First-principles data

h-BN (P63/mmc), B on N's site next to Si on B's site, at the measured lattice, charge +1, atom: B with 2 B at 1.57 Å and 1 Si at 1.85 Å, part of the defect by HSE06 ΔSCF on r2SCAN geometries (remark: such values missed their lab check, which had only other elements) -> change in boron 1s binding energy from its perfect-crystal value -2.25 eV